trigonal Zr<sub>2</sub>WN<sub>3</sub> (No. 164) by DFT (PBEsol) -> bulk resistivity × MFP, basal plane 6.564 10⁻¹⁶ Ω m², c-axis resistivity–mean free path product 8.358 10⁻¹⁶ Ω m², ν<sub>H</sub> 0.310, aggregate compressional wave velocity V<sub>P</sub> 6.870 km s⁻¹, aggregate shear-wave velocity V<sub>S</sub> 3.604 km s⁻¹, elastic Debye temperature θ<sub>D</sub> 538.1 K
tetragonal SrCa<sub>2</sub>CuN (No. 123) by DFT (PBEsol) -> bulk resistivity × MFP, basal plane 21.82 10⁻¹⁶ Ω m², c-axis resistivity–mean free path product 21.34 10⁻¹⁶ Ω m², ν<sub>H</sub> 0.252, aggregate compressional wave velocity V<sub>P</sub> 5.001 km s⁻¹, aggregate shear-wave velocity V<sub>S</sub> 2.879 km s⁻¹, elastic Debye temperature θ<sub>D</sub> 332.2 K
CaPtLi2 (P4/mmm) by optPBE-vdW -> bulk resistivity × MFP, basal plane 27.81 10⁻¹⁶ Ω m², c-axis resistivity–mean free path product 14.01 10⁻¹⁶ Ω m², ν<sub>H</sub> 0.275, aggregate compressional wave velocity V<sub>P</sub> 3.524 km s⁻¹, aggregate shear-wave velocity V<sub>S</sub> 1.962 km s⁻¹, elastic Debye temperature θ<sub>D</sub> 240.9 K
rhombohedral Zn<sub>3</sub>Sn (No. 166) by r2SCAN meta-GGA -> bulk resistivity × MFP, basal plane 7.067 10⁻¹⁶ Ω m², c-axis resistivity–mean free path product 12.79 10⁻¹⁶ Ω m²
tetragonal Ag<sub>3</sub>Sn (No. 139) by DFT (PBEsol) -> bulk resistivity × MFP, basal plane 10.46 10⁻¹⁶ Ω m², c-axis resistivity–mean free path product 12.37 10⁻¹⁶ Ω m²
rhombohedral Mo<sub>2</sub>SnN (No. 160) by r2SCAN meta-GGA -> bulk resistivity × MFP, basal plane 10.60 10⁻¹⁶ Ω m²
trigonal ScCo<sub>2</sub>ZnGe<sub>2</sub> (No. 164) by DFT (PBEsol) -> bulk resistivity × MFP, basal plane 10.73 10⁻¹⁶ Ω m², c-axis resistivity–mean free path product 18.28 10⁻¹⁶ Ω m², ν<sub>H</sub> 0.304, aggregate compressional wave velocity V<sub>P</sub> 5.384 km s⁻¹, aggregate shear-wave velocity V<sub>S</sub> 2.858 km s⁻¹, elastic Debye temperature θ<sub>D</sub> 394.4 K
tetragonal Mg<sub>2</sub>Rh (No. 140) by DFT (PBEsol) -> bulk resistivity × MFP, basal plane 10.14 10⁻¹⁶ Ω m², c-axis resistivity–mean free path product 17.18 10⁻¹⁶ Ω m², ν<sub>H</sub> 0.282, aggregate compressional wave velocity V<sub>P</sub> 4.950 km s⁻¹, aggregate shear-wave velocity V<sub>S</sub> 2.729 km s⁻¹, elastic Debye temperature θ<sub>D</sub> 343.9 K
Ta4WNb (P4/mmm) by DFT (PBEsol) -> bulk resistivity × MFP, basal plane 4.522 10⁻¹⁶ Ω m², c-axis resistivity–mean free path product 9.342 10⁻¹⁶ Ω m², ν<sub>H</sub> 0.364, aggregate compressional wave velocity V<sub>P</sub> 4.349 km s⁻¹, aggregate shear-wave velocity V<sub>S</sub> 2.008 km s⁻¹, elastic Debye temperature θ<sub>D</sub> 260.8 K
tetragonal MgCu<sub>3</sub> (No. 139) by DFT (PBEsol) -> bulk resistivity × MFP, basal plane 7.693 10⁻¹⁶ Ω m², c-axis resistivity–mean free path product 6.977 10⁻¹⁶ Ω m²
tetragonal ZnLa<sub>2</sub> (No. 123) by DFT (PBEsol) -> bulk resistivity × MFP, basal plane 11.88 10⁻¹⁶ Ω m², c-axis resistivity–mean free path product 19.71 10⁻¹⁶ Ω m², ν<sub>H</sub> 0.240, aggregate compressional wave velocity V<sub>P</sub> 3.186 km s⁻¹, aggregate shear-wave velocity V<sub>S</sub> 1.862 km s⁻¹, elastic Debye temperature θ<sub>D</sub> 202.3 K
tetragonal Al<sub>2</sub>ZrTi (No. 99) by r2SCAN meta-GGA -> bulk resistivity × MFP, basal plane 9.357 10⁻¹⁶ Ω m², c-axis resistivity–mean free path product 21.43 10⁻¹⁶ Ω m²
trigonal NbHfC (No. 156), keeping the NbWC lattice by DFT (PBEsol) -> bulk resistivity × MFP, basal plane 7.878 10⁻¹⁶ Ω m², c-axis resistivity–mean free path product 10.89 10⁻¹⁶ Ω m²
rhombohedral Ca<sub>2</sub>AuB (No. 160) by DFT-LDA -> bulk resistivity × MFP, basal plane 15.43 10⁻¹⁶ Ω m²
TaNi (P4/nmm), on the lattice of TaPd by DFT (PBEsol) -> bulk resistivity × MFP, basal plane 10.09 10⁻¹⁶ Ω m², c-axis resistivity–mean free path product 16.32 10⁻¹⁶ Ω m²
tetragonal LaPdGa<sub>2</sub>Si (No. 107) by DFT (PBEsol) -> bulk resistivity × MFP, basal plane 20.11 10⁻¹⁶ Ω m², c-axis resistivity–mean free path product 19.26 10⁻¹⁶ Ω m², ν<sub>H</sub> 0.296, aggregate compressional wave velocity V<sub>P</sub> 4.714 km s⁻¹, aggregate shear-wave velocity V<sub>S</sub> 2.535 km s⁻¹, elastic Debye temperature θ<sub>D</sub> 316.1 K
Cu3Zn (I4/mmm) by r2SCAN meta-GGA -> bulk resistivity × MFP, basal plane 6.701 10⁻¹⁶ Ω m², c-axis resistivity–mean free path product 6.545 10⁻¹⁶ Ω m²
tetragonal RhNi (No. 123) by DFT (PBEsol) -> bulk resistivity × MFP, basal plane 4.090 10⁻¹⁶ Ω m², c-axis resistivity–mean free path product 4.237 10⁻¹⁶ Ω m²
Au (gold), +1.5% [001] uniaxial strain by r²SCAN+SOC -> bulk resistivity × MFP, basal plane 8.511 10⁻¹⁶ Ω m², c-axis resistivity–mean free path product 8.447 10⁻¹⁶ Ω m²
tetragonal La<sub>2</sub>NiCuC (No. 123), keeping the La<sub>2</sub>NiZnC lattice by r2SCAN meta-GGA -> bulk resistivity × MFP, basal plane 17.53 10⁻¹⁶ Ω m², c-axis resistivity–mean free path product 7.287 10⁻¹⁶ Ω m²
tetragonal Mg<sub>2</sub>NbIn (No. 123) by r2SCAN meta-GGA -> bulk resistivity × MFP, basal plane 21.55 10⁻¹⁶ Ω m², c-axis resistivity–mean free path product 21.60 10⁻¹⁶ Ω m²
trigonal Hf<sub>2</sub>N (dihafnium nitride) (No. 164) by DFT (PBEsol) -> bulk resistivity × MFP, basal plane 11.11 10⁻¹⁶ Ω m², c-axis resistivity–mean free path product 8.932 10⁻¹⁶ Ω m²
tetragonal Al<sub>2</sub>PtPd (No. 123), keeping the Mg<sub>2</sub>PtPd lattice by DFT (PBEsol) -> bulk resistivity × MFP, basal plane 8.987 10⁻¹⁶ Ω m², c-axis resistivity–mean free path product 8.718 10⁻¹⁶ Ω m²
trigonal SrAl<sub>2</sub>SiSn (No. 156) by DFT (PBEsol) -> bulk resistivity × MFP, basal plane 31.90 10⁻¹⁶ Ω m², c-axis resistivity–mean free path product 107.3 10⁻¹⁶ Ω m², ν<sub>H</sub> 0.328, aggregate compressional wave velocity V<sub>P</sub> 4.528 km s⁻¹, aggregate shear-wave velocity V<sub>S</sub> 2.293 km s⁻¹, elastic Debye temperature θ<sub>D</sub> 262.9 K
Zr2CO (R-3m), -1% uniaxial strain along [0001] by r2SCAN meta-GGA -> bulk resistivity × MFP, basal plane 9.550 10⁻¹⁶ Ω m², c-axis resistivity–mean free path product 29.10 10⁻¹⁶ Ω m², energy difference ΔE with respect to the unstrained lattice 1.046 meV/atom, σ (uniaxial, tension positive) -2.670 GPa
fcc calcium metal (No. 225), -1.5% [111] uniaxial strain by r2SCAN meta-GGA -> bulk resistivity × MFP, basal plane 13.10 10⁻¹⁶ Ω m², c-axis resistivity–mean free path product 11.89 10⁻¹⁶ Ω m², energy difference ΔE with respect to the unstrained lattice 1.068 meV/atom, σ (uniaxial, tension positive) -0.584 GPa
body-centered cubic elemental tantalum, +2% [001] uniaxial strain by AM05 -> bulk resistivity × MFP, basal plane 4.183 10⁻¹⁶ Ω m², c-axis resistivity–mean free path product 4.457 10⁻¹⁶ Ω m²
Zr3AgZn2 (P4mm) by DFT (PBEsol) -> bulk resistivity × MFP, basal plane 14.69 10⁻¹⁶ Ω m², c-axis resistivity–mean free path product 29.79 10⁻¹⁶ Ω m², ν<sub>H</sub> 0.351, aggregate compressional wave velocity V<sub>P</sub> 4.461 km s⁻¹, aggregate shear-wave velocity V<sub>S</sub> 2.139 km s⁻¹, elastic Debye temperature θ<sub>D</sub> 271.0 K
rhombohedral LaPt<sub>2</sub>Sn (No. 166), keeping the LaPt<sub>2</sub>Ga lattice by r2SCAN meta-GGA -> bulk resistivity × MFP, basal plane 8.983 10⁻¹⁶ Ω m², c-axis resistivity–mean free path product 18.84 10⁻¹⁶ Ω m²
ScRhPt2 (P4/mmm), on the lattice of ScRhAu2 by r2SCAN meta-GGA -> bulk resistivity × MFP, basal plane 7.985 10⁻¹⁶ Ω m², c-axis resistivity–mean free path product 7.833 10⁻¹⁶ Ω m²
tetragonal MgGa<sub>3</sub> (No. 139) by DFT (PBEsol) -> bulk resistivity × MFP, basal plane 7.385 10⁻¹⁶ Ω m², c-axis resistivity–mean free path product 7.686 10⁻¹⁶ Ω m²
hcp elemental cadmium by DFT-LDA -> bulk resistivity × MFP, basal plane 11.80 10⁻¹⁶ Ω m², c-axis resistivity–mean free path product 12.14 10⁻¹⁶ Ω m²